With r²SCAN+rVV10, we obtain for the (311) surface of MgNi2 in Fd-3m a surface energy of 2.02 J/m2. Calculations on Ti₃Zr₁₂Ba₁₆SiO₄₈(110) surface in I4mm, #107 with r²SCAN yield a surface energy of 1.09 J/m2.